The reaction Ru(tmm)(CO)3 → Ru(tmm)(CO)3* (between the inhibitors; Ru(tmm)(CO)3 = tricarbonyl(trimethylenemethane)ruthenium) at a full inhibitor layer of (dimethylamino)trimethylsilane (bound by SiMe3(NMe2) → SiC5H14N* + ½ H2; 2.0 per nm²) on bare Mo(110) slab (surface cell area 1.54 nm², p = 10 Pa) was studied in transition-state theory on rev-vdW-DF2//r²SCAN+rVV10 (remark: not checked against measurements; from a constrained structure, not a true saddle; its electronic state is in doubt; the inhibitors move aside, over an unknown barrier; the top may be a constrained point on the way into the layer; with estimated vibrations), where its log10 of the net rate per site in s⁻¹, ignoring competing reactions (150 °C) equals -6.2, its log10 of the net rate per site in s⁻¹, ignoring competing reactions (250 °C) equals -5.5 and its log10 of the net rate per site in s⁻¹, ignoring competing reactions (350 °C) equals -5.0.
Within transition-state theory on r²SCAN+rVV10, H2 adsorbed on amorphous HfO2 with 6.7 OH per nm², carrying the product of O-H* + MoOF4 → O-MoOF3* + HF (1.19 nm² cell) (remark: not checked against measurements; one patch of a glass that a learned potential made; the precursor's own reaction is doubtful) is found to have a log10 of the rate constant of molecular desorption in s⁻¹ (350 °C) of 13.1 and a log10 of the rate constant of molecular desorption in s⁻¹ (450 °C) of 13.0.
The reaction N-H* + MoOCl4 → N-MoOCl3* + HCl on TiN(111) slab with NH groups filling all the positions that would continue the N sublattice (surface cell area 0.93 nm², p = 10 Pa) was studied in transition-state theory on rev-vdW-DF2//r²SCAN+rVV10 (remark: this method missed its lab check on sticking probabilities; its electronic state is in doubt; the path was followed in a higher electronic state; the saddle may be that of another motion), where its log10 of the reverse rate constant in s⁻¹ (250 °C) equals 6.2 and its log10 of the reaction probability per collision (250 °C) equals -1.5.
The reaction Ge-H* + Ru(tmm)(CO)3 → Ge-Ru(CO)3(tmm·H)* (Ru(tmm)(CO)3 = tricarbonyl(trimethylenemethane)ruthenium) at a full inhibitor layer of (dimethylamino)trimethylsilane (bound by SiMe3(NMe2) + H* → SiC3H9* + C2H7N; 3.3 per nm²), less one molecule per cell, on Si₀.₅Ge₀.₅(100) carrying OH on the Si and H on the Ge of each dimer, alternately on either side of the row (surface cell area 1.22 nm², p = 10 Pa) was studied in transition-state theory on HSE06-D3(BJ)//r²SCAN+rVV10 (remark: not checked against measurements; from a constrained structure, not a true saddle; one random arrangement of the alloy; with estimated vibrations), where its log10 of the rate constant of the reaction from the adsorbed state in s⁻¹ (250 °C) equals 1.1.